{"formula": "CoTeO3", "sg": "Pnma", "case": "(100) surface, 12.0 Å film", "xc": "r²SCAN", "remark": "not the ground state", "ionization energy [eV]": 6.00}
{"formula": "L12 Pt3Cr", "sg": "Pm-3m", "case": "Pt-site Au, 1 in 24", "xc": "r2SCAN+rVV10", "substitution energy [eV]": 0.58}
{"formula": "Pd2GeO6", "sg": "C2/m", "case": "atomically thin sheet, 2 layers", "xc": "HSE06+D3(BJ)", "electron affinity [eV]": 6.22}
{"formula": "V2CaO6", "sg": "C2/m", "case": "O-site C (site 3 of 3), 1 in 18", "xc": "GGA-PBEsol", "remark": "doubtful: differences from other cells or methods may come from unequal k-meshes, smearings or other settings", "largest spin moment on one atom [μB]": 0.663}
{"formula": "Al16Ir7Ti6", "sg": "Fm-3m", "case": "Ir-site Au (site 1 of 2), 1 in 7", "xc": "r²SCAN", "lattice constant a [Å]": 12.13, "mean distance from the doped site to its 8 nearest neighbours [Å]": 2.595, "change in volume per atom [%]": 1.188}
{"formula": "Ga3Sc9O2", "sg": "P-3m1", "case": "Ga-site Al (site 2 of 2), 1 in 6", "xc": "HSE03", "density of states within about 0.4 eV of the Fermi level [states/eV per atom]": 0.761}
{"formula": "Al7As4Sb3", "sg": "Imm2", "case": "neutral Al vacancy (site 1 of 4), 28-atom cell, from the pure elements", "xc": "MACE-MPA-0 (machine-learned potential)", "defect formation energy [eV]": 2.46}
{"formula": "Hf5Te4", "sg": "I4/m", "case": "(101) surface, 7.0 Å film", "xc": "SOGGA", "work function [eV]": 3.81}
{"formula": "GaNbO4", "sg": "P2/c", "case": "(001) surface, 7.4 Å film", "xc": "HSE", "mean distance to the nearest neighbour [Å]": 1.879, "distance between the film's outermost nuclei [Å]": 6.582, "shortest distance between two atoms [Å]": 1.795}
{"formula": "SrV2O6", "sg": "C2/m", "case": "(010) surface, 7.3 Å film", "xc": "HSE", "remark": "doubtful: it includes the strain energy of another functional's geometry", "surface energy [J/m2]": 0.48}
{"formula": "TiHf4C5", "sg": "I4/m", "xc": "SG4", "remark": "doubtful: it includes the strain energy of another functional's geometry", "energy of formation [eV/atom]": -0.96}
{"formula": "Sn6Cu5Au", "sg": "R-3", "case": "Sn-site In, 1 in 12", "xc": "r²SCAN", "lattice constant a [Å]": 7.236, "lattice constant c [Å]": 15.32, "mean distance from the doped site to its 6 nearest neighbours [Å]": 2.743, "change in volume per atom [%]": -0.233}